Calculated properties

Q: What does r2SCAN+rVV10 give for butanethiol adsorbed on alpha-cristobalite SiO2(101) with 4.9 surface NH2 sites/nm² (lateral cell area: 1.63 nm²) (remark: not checked against measurements; the slab has a lower form; the surface is metastable, as it has a lower form)?
A: The adsorption energy of the intact molecule, negative when bound is -0.66 eV.

Q: What does rev-vdW-DF2//r2SCAN+rVV10 give for dicarbonyl(methylcyclopentadienyl)(nitrosyl)molybdenum adsorbed on a full inhibitor layer of bis(dimethylamino)dimethylsilane (bound by SiMe2(NMe2)2 → SiC6H17N2* + ½ H2; 2.0 per nm²) on bare (110) face of molybdenum (lateral cell area: 1.54 nm²) (remark: not checked against measurements)?
A: The adsorption energy of the intact molecule, negative when bound is -0.60 eV.

Task: estimate the optB88-vdW//r2SCAN+rVV10 result for butanoic acid adsorbed on pristine TiN(100) (lateral cell area: 1.16 nm²) (remark: not checked against measurements).
Answer: adsorption energy of the intact molecule, negative when bound -1.27 eV

Q: What does ωB97M-V//r2SCAN+rVV10 give for MoO2Cl2 adsorbed on amorphous MoO3 with 4.1 OH per nm² (a model of molybdenum's native oxide) (1.46 nm² cell) (remark: not checked against measurements; one patch of a glass that a learned potential made)?
A: The adsorption energy of the intact molecule, negative when bound is -0.69 eV.

Q: What does rev-vdW-DF2//r2SCAN+rVV10 give for RuO4 adsorbed on a full inhibitor layer of pivalic acid (bound by tBuCOOH → C5H9O2* + ½ H2; 3.4 per nm²), less one molecule per cell, on bare Cu(111) (1.48 nm² cell) (remark: not checked against measurements; the inhibitors move aside, over an unknown barrier)?
A: The adsorption energy of the intact molecule, negative when bound is -3.04 eV.

Task: estimate the optB88-vdW//r2SCAN+rVV10 result for MoCl5 adsorbed on bare amorphous HfO2 substrate (lateral cell area: 1.19 nm²) (remark: not checked against measurements; one patch of a glass that a learned potential made).
Answer: adsorption energy of the intact molecule, negative when bound -3.04 eV

Q: What does rev-vdW-DF2//r2SCAN+rVV10 give for (cyclopentadienyl)tris(dimethylamido)hafnium adsorbed on a full inhibitor layer of 1-hexyne (bound by BuCCH → C6H9* + ½ H2; 6.3 per nm²) on bare (0001) face of ruthenium (lateral cell area: 1.57 nm²) (remark: not checked against measurements)?
A: The adsorption energy of the intact molecule, negative when bound is -0.53 eV.

Q: What does optB88-vdW//r2SCAN+rVV10 give for C6H6 adsorbed on amorphous Al2O3 with 7.2 OH per 100 Å² of surface (lateral cell area: 1.11 nm²) (remark: not checked against measurements; includes a surface proton's move; one patch of a glass that a learned potential made; the slab has a lower form)?
A: The adsorption energy of the intact molecule, negative when bound is -0.76 eV.

Task: estimate the r2SCAN+rVV10 result for tricarbonyl(cycloheptatriene)molybdenum adsorbed on β-phase Si3N4(0001) covered by 6.0 OH and 6.0 NH per nm² (lateral cell area: 1.50 nm²) (remark: not checked against measurements; the slab has a lower form).
Answer: adsorption energy of the intact molecule, negative when bound -0.83 eV

Task: estimate the rev-vdW-DF2//r2SCAN+rVV10 result for (cyclopentadienyl)trimethoxohafnium adsorbed on a full inhibitor layer of acetylacetone (enol) (bound by Hacac → C5H7O2* + ½ H2; 2.7 per nm²), less one molecule per cell, on bare (110) face of tungsten (lateral cell area: 1.48 nm²) (remark: not checked against measurements).
Answer: adsorption energy of the intact molecule, negative when bound -1.88 eV

Q: What does rev-vdW-DF2//r2SCAN+rVV10 give for (1,3-cyclohexadiene)(p-cymene)ruthenium adsorbed on bare C54-TiSi2(001) (1.57 nm² cell) (remark: not checked against measurements; the adsorbed molecule has a nearly broken bond; the slab has a lower form)?
A: The adsorption energy of the intact molecule, negative when bound is -2.87 eV.

Task: estimate the HSE06-D3(BJ)//r2SCAN+rVV10 result for bis(ethylcyclopentadienyl)ruthenium adsorbed on a full inhibitor layer of butylphosphonic acid (bound by BuPO3H2 + H* → PC4H10O3* + H2; 5.1 per nm²), less one molecule per cell, on Si(100)-(2×1):H with one H per dimer atom (lateral cell area: 1.18 nm²) (remark: not checked against measurements).
Answer: adsorption energy of the intact molecule, negative when bound -0.75 eV

Task: estimate the optB88-vdW//r2SCAN+rVV10 result for tricarbonyl(2,3-dimethylbutadiene)ruthenium adsorbed on bare (0001) face of cobalt (lateral cell area: 0.84 nm²) (remark: not checked against measurements).
Answer: adsorption energy of the intact molecule, negative when bound -2.42 eV

Task: estimate the rev-vdW-DF2//r2SCAN+rVV10 result for tricarbonyl(trimethylenemethane)ruthenium adsorbed on a full inhibitor layer of acetylacetone (enol) (bound by Hacac + OH* → C5H7O2* + H2O; 2.0 per nm²) on amorphous TiO2 with 4.1 OH per nm² (1.46 nm² cell) (remark: not checked against measurements; one patch of a glass that a learned potential made).
Answer: adsorption energy of the intact molecule, negative when bound -0.70 eV

Q: What does HSE06-D3(BJ)//r2SCAN+rVV10 give for tricarbonyl(2,3-dimethylbutadiene)ruthenium adsorbed on wurtzite CoO(0001) with 5.7 bridging OH per nm² (a model of cobalt's native oxide) (1.40 nm² cell) (remark: not checked against measurements)?
A: The adsorption energy of the intact molecule, negative when bound is -0.79 eV.